DFT results

Q: What does RPBE//rev-vdW-DF2 give for (CH3)2NNH2 on Ru(0001) with 1.9 chd nm⁻² preadsorbed (1.59 nm² cell, chd: 1,3-cyclohexadiene) (remark: the same calculation in rev-vdW-DF2 missed its lab check on clean surfaces; the clean surface's cell may differ in width)?
A: The E$_{ads}$ − E$_{ads}$(clean surface), positive if weaker is 0.66 eV.

Task: estimate the rev-vdW-DF2 result for the band of the rock of CH3 bonded to Si (mixed with the antisymmetric Si-C stretch of CH3 bonded to Si; the 2nd highest in wavenumber of 3 such; 2 modes per cell) at the reacting site after the step SiMe3Cl → SiMe3* + Cl* on bare monoclinic HfO2(-111) (1.3 nm² cell) (remark: not checked against measurements; the product may have lower forms).
Answer: IR intensity per cell from the dynamic dipole normal to the surface 0.5 km/mol

Q: What does r2SCAN+rVV10//rev-vdW-DF2 give for the cleavage of CCCC(CF)O* into CCCC(C)O* and F* on Al/Cu-terminated η2-CuAl(001) (setting with b shortest and a longest) (remark: not checked against measurements; the surface itself rearranges)?
A: The ΔE of reaction with adsorbates at infinite separation is -2.30 eV.

Q: What does r2SCAN+rVV10 give for the etch step (*Ge)GeF3 + F(g) → *Ge• + GeF4(g) (F• breaking the last Ge-Ge back bond; once the site has reacted with 2 F2) on Si0.5Ge0.5(100)-(2×1), with one F on each dimer atom (1.22 nm² cell) (remark: one random arrangement of the alloy; other bonds change too)?
A: The ZPVE correction to ΔE$_{rxn}$ (separated products relative to separated reactants) is 0.04 eV.

Task: estimate the DFT (PBEsol) result for one adsorbed Mg atom on an Zr(0001) substrate (remark: the same calculation in r2SCAN+rVV10 missed its lab check on barriers).
Answer: hopping barrier along the easiest diffusion direction 0.064 eV

Task: estimate the r2SCAN on HSE06 geometries result for N$_{\mathrm{O}}$–N$_{\mathrm{O}}$ in ordered Hf$_{0.5}$Zr$_{0.5}$O$_2$ in No. 7 (polar orthorhombic phase, Hf and Zr in alternate (001) planes, charge +3, spin 1/2, on the O site with 2 Hf and 1 Zr at a mean 2.11 Å and the O site with 2 Hf and 2 Zr at a mean 2.19 Å, about C1 symmetry, nucleus: Zr with 5 O at 1.97 to 2.20 Å and 2 N at 2.26 to 2.42 Å, 2.42 Å from the atom with the most spin).
Answer: e²qQ/h (⁹¹Zr) -56.6 MHz and net unpaired spin inside the atomic Voronoi polyhedron 0.062 electrons

Q: What does TASK give for P on In's site near the interface of pseudomorphic In0.5Ga0.5As on InP(001) (3.8 Å into the InP from interface 1, at a site bonded to 4 P) (remark: one site in one model; the same calculation in HSE06 missed its lab check)?
A: The (+2/+1) charge transition level above the VBM of In$_{0.5}$Ga$_{0.5}$As is 0.37 eV and the (+1/0) charge transition level above the VBM of In$_{0.5}$Ga$_{0.5}$As is 0.49 eV.

Task: estimate the RPBE//rev-vdW-DF2 result for the dissociation of adsorbed WOCl$_4$ into adsorbed WCl$_4$ and O on I-covered, Si-terminated tetragonal WSi$_2$(112) (5.6 I nm⁻²) (slab area 1.24 × 10⁻¹⁴ cm² per cell) (remark: the layer has a lower arrangement that the search missed; the barrier may be too high, as the path starts above the reactants' lowest state; the surface itself rearranges; the layer rearranges into a higher form than its reference, and a lower one may exist; may include a further rebuilding of the surface).
Answer: apparent activation energy relative to the gas-phase reactant 2.21 eV

Task: estimate the DFT-LDA result for Bi–K co-substituted BaTiO$_3$ perovskite, 1 Bi + 1 K on Ba sites in a 8-f.u. cell (stress-free P4mm structure, most stable ordering found, pseudocubic frame with a ≤ b ≤ c) (remark: the same calculation in r2SCAN+rVV10 missed its lab check; functionals give different space groups; the cell is polar, so this may be a frozen ferroelectric's response).
Answer: soft TO mode frequency for E ∥ a 53 cm^-1, ω$_{soft}$ (E ∥ b) 53 cm^-1, soft-mode frequency ω$_s$ in the c direction 180 cm^-1, ratio of the soft-mode dielectric strength to the ionic permittivity along a 0.61, soft-mode fraction of the ionic dielectric constant along b 0.61 and soft-mode fraction of the ionic dielectric constant along c 0.24

Q: What does r2SCAN+rVV10//rev-vdW-DF2 give for solid Hf(C6H10NO)2(NEt2)2 (C6H10NO has SMILES CN=C(C)C=C(C)[O-]) (molecular crystal, sp. gr. C2/c, Z(primitive) = 2, assumed isotypic with the Zr analogue) (remark: the same calculation in rev-vdW-DF2 missed its lab check on differences between like compounds)?
A: The molar sublimation enthalpy Δ_subH_m(298 K) is 137.5 kJ mol⁻¹.

Q: What does HSE06 on r2SCAN geometries give for an O atom (bonded to 2 In and 1 Ga; 3.97 Å from the defect) at an O vacancy holding two H (charge 0; as two H on metals; the missing O was bonded to 1 In, 1 Ga and 1 Zn; nearest metals Ga at 1.7 Å, Zn at 2.0 Å, In at 2.6 Å, Zn at 3.0 Å and In at 3.6 Å) in low-density amorphous InGaZnO$_4$ (5.24 g/cm³) (remark: such values missed their lab check; a learned potential made the glass; includes a lasting rearrangement of the glass)?
A: The ¹⁷O quadrupole coupling C_Q (eQV_zz/h) is 6.28 MHz.

Q: What does r2SCAN+rVV10 + harmonic transition-state theory on rescaled rev-vdW-DF2 geometries and vibrations give for inward migration of O at the PtSi(011) surface with Si termination (in the b < a < c setting, O surface density 1.3 atoms/nm², from the most stable site in the top 2.37 Å to the most stable site 2.37 to 4.73 Å below the surface) (remark: not checked against measurements; metastable, as a structure with a displaced host atom lies lower)?
A: The lg(k/s⁻¹) at 200 °C is -2.0, the lg(k/s⁻¹) at 300 °C is 0.6 and the lg(k/s⁻¹) at 400 °C is 2.5.

Q: What does DFT (PBEsol) give for an ordered alloy with Os on 1 of 16 Mo sites in Mo in Im-3m (neutral Mo15Os cell of symmetry Pm-3m, in tension along [100], other stresses relaxed)?
A: The Cauchy stress at 12.5% tensile strain is 26.2 GPa and the Cauchy stress at 15% tensile strain is 22.2 GPa.

Q: What does HISS give for near-interface N vacancy in Si$_3$N$_4$/Si(111) (distance to interface 1 = 5.4 Å, in a-Si$_3$N$_4$, Si coordination number 3) (remark: one site in one model; one charge is only metastable; the same calculation in HSE06 missed its lab check)?
A: The defect level (+1/0) above E$_V$ of silicon is 1.45 eV.

Task: estimate the r2SCAN meta-GGA result for a Ga atom (bonded to 4 O and 1 H; to 5 O without the defect; 2.08 Å from the defect) at an O vacancy holding one H (charge +1; as H on metal; the missing O was bonded to 3 Ga; nearest metals Ga at 1.9 Å, Ga at 2.1 Å, Ga at 2.1 Å, Ga at 3.0 Å and Ga at 3.2 Å) in Ga$_2$O$_3$ with an amorphous structure (remark: such values missed their lab check; a learned potential made the glass).
Answer: C_Q(⁷¹Ga) -19.4 MHz and electric field gradient asymmetry parameter 0.87

Q: What does PBEsol on r2SCAN geometries give for the recoil ejection of Br from the surface of HBr-modified Ge(100) (4.7 HBr nm⁻² added to the bare p(2×2) buckled-dimer surface) (1.28 nm² slab at 0 K, outermost Br launched along the outward normal, 1 bond to substrate Ge) (remark: the same calculation in r2SCAN missed its lab check on differences between elements' cohesive energies)?
A: The rigid dissociation energy for loss of neutral Br (no atoms relaxed) is 3.51 eV.

Task: estimate the r2SCAN meta-GGA result for cubic SrTiO3 (Pm-3m) with Nb on 6.25% of the Ti sites (1.0×10²¹ cm⁻³) (periodic array of neutral dopants, at the undoped r2SCAN lattice, no spin-orbit coupling) (remark: not checked against measurements; forms that distort the whole host were lower).
Answer: E$_F$ − E$_C$ (undoped host with the same number of electrons in jellium) 0.153 eV

Q: What does ωB97M-V//r2SCAN+rVV10 give for the reaction Ca* + TMEDA(g) → Ca(TMEDA)* (TMEDA = tetramethylethylenediamine) at a top Ca atom (originally bonded to 7 F) on CaF$_2$(111) (periodic surface cell, 1.52 nm² in area) (remark: not checked against measurements)?
A: The ligand-uptake reaction energy is -1.00 eV.

Q: What does TASK on r2SCAN geometries give for Si_Ga-doped α-Ga$_2$O$_3$ (R-3c) at 6.25% Ga-site occupancy (2.6×10^21 cm^-3) (periodic charge-neutral doping, pristine r2SCAN lattice constants, SOC not included) (remark: not checked against measurements)?
A: The electron Fermi energy (E$_F$ − E$_c$) from the unperturbed host band structure at the same carrier concentration is 1.726 eV and the DOS at the Fermi level in the rigid-band approximation (undoped host, same electron density) is 3.1e+21 per eV per cm³.

Q: What does r2SCAN meta-GGA give for sulfur-doped In$_2$O$_3$ (Ia-3) containing 9.5×10²⁰ cm⁻³ of substitutional S_O (2.08% of that sublattice) (periodic charge-neutral doping, pristine r2SCAN lattice constants, SOC not included) (remark: not checked against measurements; other states lie between the host-like edges)?
A: The calculated energy gap between the highest occupied and lowest unoccupied bands of the doped cell on the k-point mesh is 1.298 eV.

Q: What does RPBE//rev-vdW-DF2 give for adsorbed Co(CO)$_3$(NO) on CoAl(110) (mixed Al/Co termination, H precoverage 4.4 nm⁻²) (slab area 0.91 × 10⁻¹⁴ cm² per cell) (remark: the same calculation in rev-vdW-DF2 missed its lab check on clean surfaces)?
A: The adsorption energy (negative values indicate binding) is -1.11 eV.

Task: estimate the RPBE//rev-vdW-DF2 result for the reaction H2O2* → OOH* + H* on Ir(111) precovered with 3.1 acac per nm² (1.61 nm² cell, acac: acetylacetonate) (remark: the layer has a lower arrangement that the search missed; the search may have missed a lower arrangement of the layer).
Answer: intrinsic activation energy of the surface step, from the adsorbed reactant 1.12 eV

Q: What does RPBE + harmonic transition-state theory on rescaled rev-vdW-DF2 geometries and vibrations give for F diffusion into the Rh(100) surface (10.4 fluorine adatoms per square nanometer (6 per cell), all left on the surface but the most weakly bound, which moves from its best surface site to its best buried site no deeper than 2.15 Å) (remark: not checked against measurements; rough, as the saddle is mainly a motion of other atoms; the saddle leads to a state with another adatom moved)?
A: The lg(k/s⁻¹) at 200 °C is -14.7, the lg(k/s⁻¹) at 300 °C is -9.9 and the lg(k/s⁻¹) at 400 °C is -6.5.

Task: estimate the rev-vdW-DF2 result for an ordered monolayer of the amine C8H19N (R-NH2 → RNH2*, R = octyl) on pristine Nb(110) (molecules packed at 4.34 per nm², 1 to a cell) (remark: not checked against measurements).
Answer: SAM formation energy per molecule vs the unfunctionalized surface and gas-phase precursor (negative if exothermic) -1.51 eV, grafting energy per unit area from the vapour onto the ungrafted surface (negative = favourable) -6.6 eV/nm² and work function Φ of the uncoated substrate 4.68 eV